Calculated properties

| formula | case | method | remark | shortest adsorbate-to-substrate Al–Sc bond distance [Å] | shortest adsorbate-to-substrate Cl–Sc bond distance [Å] | adsorbate Al–Cl bond length [Å] |
|---|---|---|---|---|---|---|
| AlCl3 on Al/Sc-terminated Al3Sc(111) in the presence of preadsorbed scandium (10.3 × 10¹⁴ atoms/cm²) | simulation cell of 1.16 nm² in the surface plane | rev-vdW-DF2 | the program warned about an electronic state; an adsorbed state may be short-lived; it may split as it lands | 2.65 | 2.48 | 2.39 |